r2SCAN+U predicts that BaCoIrO$_{6}$ (P312) has a closest Co–O contact distance of 1.87 angstrom, a closest Ir–O contact distance of 1.90 angstrom and a closest Ba–O contact distance of 2.68 angstrom. r2SCAN meta-GGA gives CuS$_{2}$ (Pnnm) a Cu-projected mean phonon frequency of 117 cm^-1 and a S-projected mean phonon frequency of 252 cm^-1.